Computed values

Task: estimate the r2SCAN+rVV10 result for Sr adatom on free-standing 1L 1H-MoSe2 with one top-face Se atom exchanged for O (adatom arriving from the upper side, at its relaxed position, 81-atom periodic layer).
Answer: highest occupied level relative to vacuum on the atom side -3.43 eV and bottom empty electronic level, measured from the vacuum level on the side where the atom sits -3.20 eV

Q: What does r2SCAN+rVV10 give for one Ga atom on free-standing monolayer 1T-HfSe2 with two Se vacancies, one in each face and as close as they can be (where it lands, in a periodic sheet of 46 atoms) (remark: the spin state depends on the k-mesh)?
A: The highest occupied level relative to vacuum on the atom side is -4.94 eV and the bottom empty electronic level, measured from the vacuum level on the side where the atom sits is -4.79 eV.

Task: estimate the HSE06+rVV10 on r2SCAN+rVV10 geometries result for one Nb atom on free-standing monolayer 1H-MoS2 with Nb in place of one Mo (adsorption site, 81-atom periodic sheet).
Answer: highest occupied level relative to vacuum on the atom side -4.56 eV and bottom empty electronic level, measured from the vacuum level on the side where the atom sits -3.78 eV

Q: What does r2SCAN+rVV10 give for a single Na adatom on free-standing pristine monolayer 1H-WSe2 under 2% biaxial tensile strain (adsorption site, 81-atom periodic sheet) (remark: the spin state depends on the k-mesh)?
A: The highest occupied level relative to vacuum on the atom side is -3.37 eV and the bottom empty electronic level, measured from the vacuum level on the side where the atom sits is -3.30 eV.